Formula & Space group & Case & Theory & Remark & Result & expt. \\
\hline
CaPd$_2$P$_2$ & I4/mmm & +2% (001) biaxial strain & PET-OMat-S (machine-learned potential) & without LO-TO splitting & highest Γ-point phonon frequency 418 cm-1 & - \\
ZrTi$_7$N$_8$ & C2/m & +1% (001) biaxial strain & PW91 & - & density of electronic states g(E) within roughly 0.4 eV on either side of the Fermi level 0.409 states/eV per atom & - \\
Sb$_2$Te$_3$ & - & 2D slab & HSE06@PBE & - & E$_{vac}$ − E$_{CBM}$ 3.8 eV & - \\
InCuOTe & Pmm2 & - & GGA-PBEsol & - & mean atomic volume 20 Å³/atom & - \\
In$_2$AlSbAs$_2$ & I$\bar{4}$m2 & - & PBE0 & - & calculated E$_g$ (direct) 1.003 eV & - \\
Ti$_2$Fe$_4$SnC & P4/mmm & at 10 GPa & WC & - & Fermi-level density of states 0.188 states/eV per atom & - \\
Mn$_2$SSe & R$\bar{3}$m & +3% (0001) biaxial strain & SevenNet-0 (machine-learned potential) & - & mean atomic volume 19 Å³/atom & - \\
CrMoB$_8$ & C2/m & +1% (010) biaxial strain & GGA-PBE & - & calculated E$_{gap}$ 0.0 eV & - \\
ZnO & F$\bar{4}$3m & - & GW (G₀W₀@LDA) & - & calculated E$_g$ (direct) 1.985 eV & band gap 3.27 eV (zinc blende) \\
Ti$_3$B$_2$Si & P6$_3$/mmc & with the lattice vectors of Ti$_3$C$_2$Si & GGA-PBE & - & mean nearest-neighbour distance 2.240 angstrom; mean distance between the boron site and the 6 closest atoms 2.182 angstrom & - \\
Au5Sn & R32 & - & GGA-PBEsol & - & bulk modulus K 147 GPa & - \\
Pt$_5$S$_3$Se$_7$ & Cm & - & optB86b-vdW & - & density of electronic states g(E) within roughly 0.4 eV on either side of the Fermi level 0.230 states/eV per atom & - \\